{"formula": "MgCp2 adsorbed on TiN(111), with a full layer of O in the places of the next N", "case": "coverage 1.08 per nm², intact", "xc": "r2SCAN+rVV10", "remark": "an idealized termination", "deformation energy of the substrate [eV]": 0.01, "energy cost of distorting the adsorbate from its free geometry to its adsorbed geometry [eV]": 0.00, "interaction energy (E_int) of the distorted fragments, adsorbate and surface [eV]": -0.56, "nonlocal vdW term of the adsorption energy [eV]": -0.40}
{"formula": "SiMe4 adsorbed on hydroxylated bixbyite Y2O3(111), with 3.1 bridging OH per nm²", "case": "coverage 0.52 per nm², intact", "xc": "r2SCAN+rVV10", "deformation energy of the substrate [eV]": 0.01, "energy cost of distorting the adsorbate from its free geometry to its adsorbed geometry [eV]": 0.02, "interaction energy (E_int) of the distorted fragments, adsorbate and surface [eV]": -0.61, "nonlocal vdW term of the adsorption energy [eV]": -0.32}
{"formula": "O3 adsorbed on α-cristobalite SiO2(101) with 2.4 OSiMe3 and 2.4 OH per nm²", "case": "coverage 0.61 per nm², intact", "xc": "r2SCAN+rVV10", "remark": "one of several forms of this termination; at best metastable, as a reacted form is lower in r2SCAN+rVV10", "deformation energy of the substrate [eV]": 0.04, "energy cost of distorting the adsorbate from its free geometry to its adsorbed geometry [eV]": 0.00, "interaction energy (E_int) of the distorted fragments, adsorbate and surface [eV]": -0.45, "nonlocal vdW term of the adsorption energy [eV]": -0.20, "zero-point vibrational energy difference upon adsorption [eV]": 0.03, "maximum harmonic frequency of the adsorbate [cm-1]": 1237}
{"formula": "Si2H6 on a clean silicon (100) surface, p(2×2) reconstruction with asymmetric (buckled) dimers", "case": "coverage 0.85 per nm², intact", "xc": "r2SCAN+rVV10", "remark": "at best metastable, as a reacted form is lower in r2SCAN+rVV10", "deformation energy of the substrate [eV]": 0.08, "energy cost of distorting the adsorbate from its free geometry to its adsorbed geometry [eV]": 0.10, "interaction energy (E_int) of the distorted fragments, adsorbate and surface [eV]": -0.81, "nonlocal vdW term of the adsorption energy [eV]": -0.27}